Computed values

BEEF-vdW on rev-vdW-DF2 geometries run on clean (001) surface of monoclinic HfO2, ordered monolayer of the carboxylic acid C13H23F3O2 (R-COOH → RCOO* + H*, R = 12,12,12-trifluorododecyl, H* on a surface anion), Γ = 2.53 molecules nm⁻², 2/cell (remark: this kind of calculation missed its lab check; such changes were mostly too negative; the surface may rebuild to a lower form; includes a rearrangement of the surface) finished: work function shift relative to the uncoated surface, from the vacuum potential step in the absence of band bending = -0.57 eV
r2SCAN run on amorphous GaZnO_x (Ga/Zn = 1/1), O atom (bonded to 2 Ga and 1 Zn; 1.95 Å from the defect) at interstitial H (charge -1; as a hydroxyl; nearest metals Zn at 2.5 Å, Ga at 2.6 Å, Ga at 2.6 Å, Zn at 2.7 Å and Zn at 2.9 Å) (remark: such values missed their lab check; a learned potential made the glass; metals trap two of the electrons; the sign means little, as η is near 1) finished: ¹⁷O NMR quadrupolar coupling parameter C_Q = 4.63 MHz, asymmetry ηQ of the quadrupole coupling tensor = 0.96
TASK run on substitutional C on an O site with added H near the amorphous Al2O3/amorphous InGa3Zn2O8 interface, 1.0 Å from interface 1 on the amorphous InGa3Zn2O8 side (remark: one site in one model; the glass itself may hold the carrier; the passivant doesn't stay bonded at the defect; includes a wider rearrangement of the stack; an unsure charge correction; its depth differs with its charge; the same calculation in HSE06 missed its lab check) finished: +7/-1 trap level above the valence band edge of amorphous InGa3Zn2O8 = 1.88 eV
PW6B95-D3(BJ)//ωB97X-D3(BJ) run on Ir(acac)(CO)2 + GeH4 → IrH(CO)2 + GeH3OC(CH3)(CHC(CH3)(O)) (ligand exchange, gas phase), acac: acetylacetonate (remark: not checked against measurements) finished: H(products) − H(reactants) at 298 K = 199.8 kJ mol⁻¹
r2SCAN run on interstitial Co in Si-rich a-SiN:H (13 at.% H), charge state 0, averaged over cells (remark: the glass is a bond-switching model; charge or spin leaves the guest in some cells; an electronic state is unsure) finished: M_tot at the migration TS = 1 μB, dNN(Co) at the migration transition state = 1.76 angstrom, glass strain energy at the top of the migration barrier = 2.64 eV
binary-encounter-Bethe (BEB) theory on G0W0 levels//ωB97X-D3(BJ) run on gaseous Mn2(CO)10, name: dimanganese decacarbonyl (remark: not checked against measurements) finished: total EI cross section (50 eV) = 32.1 Å², total EI cross section (70 eV) = 36.2 Å², total EI cross section (100 eV) = 37.4 Å², total EI cross section (200 eV) = 32.6 Å², total EI cross section (500 eV) = 20.8 Å², total EI cross section (1000 eV) = 13.0 Å²
rev-vdW-DF2 run on the reaction Ir(C2H4)2(Cp)* → Ir(C2H4)(Cp)* + C2H4* on Ir(111) precovered with 1.9 (Cp) per nm², 1.61 nm² cell (remark: this method missed its lab check on clean surfaces' barriers; the layer has a lower arrangement that the search missed; the barrier may be too high, as the path starts above the reactants' lowest state; it binds differently on the clean surface; the clean surface's value is doubtful) finished: change in transition-state energy from the clean surface, with both energies relative to the gas = 0.23 eV
PBEsol on HSE06 geometries run on B4 ZnO, substitutional technetium on the zinc site, charge +1, spin 2, about Cs symmetry, nucleus: O with 3 Zn at 2.02 to 2.04 Å and 1 Tc at 2.05 Å, 2.05 Å from the atom with the most spin finished: ¹⁷O isotropic hyperfine coupling constant = -0.62 MHz, electron–nuclear dipolar coupling constant T for ¹⁷O (A∥ = A_iso + 2T) = 2.22 MHz, eQV_zz/h at the ¹⁷O nucleus = -1.07 MHz, net spin within the atom's Voronoi cell = 0.124 electrons
r²SCAN on r²SCAN+rVV10 geometries run on hydroxylated bixbyite In2O3(111), with 3.4 bridging OH per nm², surface O atom (bonded to H and In, and to Si of the adsorbate; 0.8 Å above the adsorbate-free surface's top heavy atom) beside the adsorbed product of the step O-H* + Si2Cl6 → O-Si(SiCl3)Cl2* + HCl (SiCl3 = trichlorosilyl), coverage 0.56 per nm² (remark: the product may have lower forms) finished: net Bader charge of the oxygen atom in the ground state = -1.39 e, Bader charge on core-ionised O, counting the hole's positive charge = -1.06 e
HISS run on a Si dangling bond (backed by three Si) near the interface of SiO2 on Si0.75Ge0.25(001) strained to Si, 0.8 Å into the Si0.75Ge0.25 from interface 2, total charge +1, reaction: Si-F → bare Si + F in a nearby bond (remark: one path at one site in one model; the products have a lower arrangement; not checked against measurements) finished: back-reaction barrier, Eb,rev = 1.24 eV
CCSD(T) with measured sublimation enthalpies and rev-vdW-DF2's formation energy of the solid run on the reaction 5 Ni(dmap)2(g) + 13 Al(C2H5)3(g) → Ni5Al3(s) + 10 Al(C2H5)2(dmap)(g) + 19/2 C2H4(g) + 19/2 C2H6(g), dmap: 1-dimethylamino-2-propoxide finished: ΔrH(298 K) = -22.96 eV
harmonic transition-state theory on r²SCAN+rVV10//rev-vdW-DF2 run on the reaction Rh(EtCp)(chd)* → Rh(EtCp)* + chd* on Rh(211) precovered with 7.9 NH per nm², 1.78 nm² cell, chd: 1,3-cyclohexadiene (remark: the same calculation in rev-vdW-DF2 missed its lab check on clean surfaces' barriers; any barrier to entering the layer is left out; the slab's lower magnetic state isn't used; may be too fast, as any rise to the separated fragments isn't counted) finished: log10 of the unblocked reaction probability per gas-surface encounter at 300 °C (no blocking by the layer) = -0.3
r2SCAN run on NiAl [#221], V_Ni–I complex, I neighboring 8 Al and 6 Ni, vacancy creation included, reference states: I2(g) for added I, elemental nickel for removed Ni (remark: not checked against measurements) finished: solution energy without ZPE correction = 6.87 eV, ZPE-corrected solution energy = 6.89 eV
r2SCAN run on interstitial H in amorphous In-Ga-Mg oxide (In:Ga:Mg = 1:1:1), charge -1, with H bonded to In at 1.91 Å, In at 2.05 Å, and 2.61 Å from the nearest O (remark: a learned potential made the glass; this method's wavenumbers just missed their lab check) finished: maximum harmonic vibrational wavenumber of H = 1309 cm⁻¹, Bader charge of the hydrogen atom = -0.47 e
RPBE run on Nb monomer on Ni(100) finished: distance to the closest Ni atom at the transition state for the easiest surface hop = 2.17 angstrom, saddle-point height over the outermost atom of the clean surface, lowest-energy hopping path = 1.49 angstrom, q_Bader(TS), lowest-barrier hop = 0.84 e, unsigned Hirshfeld spin moment of the adatom in the transition state for the easiest hop = 0.51 μB
r2SCAN run on hexagonal La2O3 [P-3m1], Si on La's site next to interstitial H, charge +2, C1 but nearly Cs symmetry, local vibrational mode: the 6th highest of 7 (remark: may depend on the cell's size and k-points) finished: highest single-atom kinetic energy fraction of the mode among 3 O neighbors at 1.65 Å from the defect Si atom = 0.30, fraction of the mode's kinetic energy on an O atom 1.65 Å from the defect's Si (2nd largest fraction among 3 such atoms) = 0.25, fraction of the mode's kinetic energy on an O atom 1.65 Å from the defect's Si (3rd largest fraction among 3 such atoms) = 0.22, fraction of the mode's kinetic energy localized on the defect's Si atom = 0.20